Calculations on In2AlAs3 in Imm2 with AM05 yield an electron effective mass of 0.03 m_e.

With PBEsol, we obtain for Cu₄AgAl₅ in P4/mmm a density of states within about 0.2 eV of the Fermi level of 0.336 states/eV per atom.

Calculations on Zr₈In₄Cd₃Ga in I4/mmm with PET-OMat-S (machine-learned potential) yield a shear modulus (Hill average) of 29.13 GPa, a Young's modulus (Hill average) of 78.81 GPa, an elastic constant C11 of 114.0 GPa, an elastic constant C12 of 63.21 GPa, an elastic constant C13 of 87.56 GPa and an elastic constant C33 of 102.3 GPa.

With r2SCAN+rVV10, we obtain for Ni4Au3 in I4/mmm (spins ferromagnetic) a density of states within about 0.4 eV of the Fermi level of 0.832 states/eV per atom, a spin polarisation near the Fermi level of -62.43 % and a largest spin moment on one atom of 0.742 μB.

With HSE06, we obtain for Ti2TaSn in P42/mmc a density of states within about 0.2 eV of the Fermi level of 1.334 states/eV per atom.

Calculations on BaSr₂Mg₃O₆ in C2 (shear strain of +3% between the [100] and [010] directions) with PET-OMat-S+D3(BJ) (machine-learned potential) yield an energy relative to the unstrained cell of 1.733 meV/atom and a shear stress of 1.179 GPa.

Calculations on Ba₅As₃ in P6₃/mcm with r2SCAN yield a computed band gap of 0.00 eV.

With v2-sregTM, we obtain for TiZrCN in R3m (uniaxially strained by -2.4% along [1-100], zero transverse strain) a density of states within about 0.2 eV of the Fermi level of 0.297 states/eV per atom and a mean Fermi velocity of 6.688 10⁵ m/s.

With rVV10, we obtain for C₁₄H₁₀P₄ in P-1 (remark: without LO-TO splitting) a highest zone-center phonon of 3094 cm-1.

Calculations on D019 WCo3 in P63/mmc (+1.6% biaxial strain in the (10-10) plane, other dimensions held) with PBEsol yield a magnetic moment of 0.21 μB/atom.

Calculations on Fe₃CoNi₈ in Cmmm ((001) plane strained biaxially by +1%) with MEAM (force field) yield an energy relative to the unstrained cell of 2.058 meV/atom and a mean in-plane stress, positive in tension of 2.892 GPa.

With PBEsol+DMFT, we obtain for ScCu₃O₆ in Cmmm (-1.5% uniaxial deformation along [010]) a computed band gap of 0.00 eV.

With PBEsol, we obtain for AlB2-type WB2 in P6/mmm a density of states within about 0.2 eV of the Fermi level of 0.452 states/eV per atom, a mean Fermi velocity of 7.514 10⁵ m/s, a shear modulus (Hill average) of 162.8 GPa, a Young's modulus (Hill average) of 421.1 GPa, an elastic constant C11 of 631.8 GPa and an elastic constant C12 of 158.5 GPa.

With r2SCAN, we obtain for LaRhTl₄Si₂ in P4/mmm a density of 9.644 g/cm³, a mean distance to the nearest neighbour of 2.756 Å, a lattice constant a of 4.657 Å, a lattice constant c of 8.855 Å and a mean distance from the Tl site to its 9 nearest neighbours of 3.086 Å.

Calculations on Ba₃Sc₂O₇ in I4/mmm with MACE-MPA-0 (machine-learned potential) yield a volume of 16.1 Å³/atom.

Calculations on TiNb₂Ru₄Al in R-3m (R-3m configuration, 50% heteroatomic pairs) with SG4 (remark: doubtful: it includes the strain energy of another functional's geometry) yield an energy relative to the R-3m order with 100% unlike pairs of 12.48 meV/atom.